{"formula": "B2 Ba2 Cd1 O6", "sg": "C2/m", "case": "(100)-oriented surface, 8.5 Å film", "xc": "DFT (r2SCAN)", "electron affinity [eV]": 1.14}
{"formula": "tetragonal HfO₂", "case": "(101)-oriented surface, 5.8 Å film", "xc": "DFT (r2SCAN)", "electron affinity [eV]": 2.14, "experiment": "HfO2 (phase not stated): electron affinity = 2.5 eV"}
{"formula": "CoSBr", "sg": "C2/m", "case": "sheet, 1 layer", "xc": "vdW-DF3-opt2", "electron affinity [eV]": 5.02}
{"formula": "Ga6 S1 Se3 Te2", "sg": "Cm", "case": "nanosheet, 2 layers", "xc": "DFT (LDA)", "remark": "doubtful", "electron affinity [eV]": 4.39}